Simulation summary

amorphous SiO2 with a surface Si-CH3 density of 4.1 nm⁻², Cl atom (bonded to Ta; Cl-Ta 2.31 Å; one of 4 alike) of intact adsorbed TaCl5, adsorbed at an areal density of 0.69/nm² by r2SCAN on r2SCAN+rVV10 geometries (remark: one small patch, and a learned potential made the glass) => initial-state Bader charge of Cl (no core hole) -0.52 e, Bader atomic charge q(Cl) in the core-hole final state, hole charge counted 0.09 e, number of electrons gained by the adsorbate on core-hole formation from Bader analysis, which overestimates the charge transfer 0.08, initial-state ΔBE(Cl 2p3/2) range across like atoms (max − min) 0.05 eV
pristine NiAl(110), Cl atom (bonded to Ni and 2 Al of the surface; one of 2 alike) of reacted Cl2 (split into 2 × Cl (on Al and Ni)), adsorbed at an areal density of 1.08/nm² by r2SCAN on r2SCAN+rVV10 geometries (remark: other products may be lower) => initial-state Bader charge of Cl (no core hole) -0.77 e, Bader atomic charge q(Cl) in the core-hole final state, hole charge counted -0.15 e, number of electrons gained by the adsorbate on core-hole formation from Bader analysis, which overestimates the charge transfer 0.41
bare Cu(111), Cl atom (in Cl5Si2; bonded to Si, and to Cu of the surface) of reacted Si2Cl6 (split into Cl5Si2 (on Cu) and Cl (on Cu)), coverage 1.14 per nm² by r2SCAN on r2SCAN+rVV10 geometries (remark: other products may be lower) => initial-state Bader charge of Cl (no core hole) -0.73 e, Bader atomic charge q(Cl) in the core-hole final state, hole charge counted -0.07 e, number of electrons gained by the adsorbate on core-hole formation from Bader analysis, which overestimates the charge transfer 0.54
Si0.5Ge0.5(100)-(2×1), with one H on each dimer atom, Cl atom (bonded to Zr; one of 4 alike) of intact adsorbed ZrCl4, coverage 0.82 per nm² by r2SCAN on r2SCAN+rVV10 geometries (remark: one random arrangement of the alloy) => initial-state Bader charge of Cl (no core hole) -0.58 e, Bader atomic charge q(Cl) in the core-hole final state, hole charge counted 0.10 e, number of electrons gained by the adsorbate on core-hole formation from Bader analysis, which overestimates the charge transfer 0.20, initial-state ΔBE(Cl 2p3/2) range across like atoms (max − min) 0.14 eV